Computed values

[r2SCAN+D3(BJ)] BaCa2LaAg4 in R-3m: average DOS within approximately ±0.4 eV of the Fermi level = 0.667 states/eV per atom
[r2SCAN+D3(BJ)+SOC] tantalum mononitride (TaN) in No. 194: average DOS within approximately ±0.4 eV of the Fermi level = 0.159 states/eV per atom
[SCAN] Ti2Nb2Ge7Si in No. 5: average DOS within approximately ±0.4 eV of the Fermi level = 0.343 states/eV per atom
[r2SCAN+rVV10] MgZr12Al3 in No. 123: average DOS within approximately ±0.4 eV of the Fermi level = 0.830 states/eV per atom
[hybrid DFT (HSE06)] hcp ruthenium metal: average DOS within approximately ±0.4 eV of the Fermi level = 0.629 states/eV per atom
[r2SCAN+D3(BJ)] 2H-NbS2 in P63/mmc, As substituting for S, 1 in 16 (remark: doubtful: the cells may differ in a second way, such as a distortion that only some of them made, so their differences needn't come from the stated change): average DOS within approximately ±0.4 eV of the Fermi level = 0.577 states/eV per atom
[DFT-LDA] Zr6CuBi2 in No. 189, Pb atom occupying a Bi lattice site, 25% Pb substitution: average DOS within approximately ±0.4 eV of the Fermi level = 0.961 states/eV per atom
[DFT (PBEsol)] SmBi2O4Br in P4/mmm, neutral Sm vacancy, 32-atom cell: average DOS within approximately ±0.4 eV of the Fermi level = 0.556 states/eV per atom, spin polarization near E_F = 85.81 %, M_tot per cell = 12 μB, largest local spin magnetic moment μ_spin = 4.687 μB
[DFT (r2SCAN)] Zr3NbCu2 in P4/mmm: average DOS within approximately ±0.4 eV of the Fermi level = 1.117 states/eV per atom
[DFT (r2SCAN)] Au8Cu in No. 139, neutral O interstitial, 27 atoms/cell: average DOS within approximately ±0.4 eV of the Fermi level = 0.258 states/eV per atom
[hybrid DFT (HSE06)] Ir3CuAl4 in No. 123, neutral N interstitial, 32 atoms/cell (remark: doubtful: the average over energy may be far from the value at the Fermi level itself, and can even change the other way): average DOS within approximately ±0.4 eV of the Fermi level = 0.126 states/eV per atom
[BEEF-vdW] La5Pd2Ga in No. 69: average DOS within approximately ±0.4 eV of the Fermi level = 1.263 states/eV per atom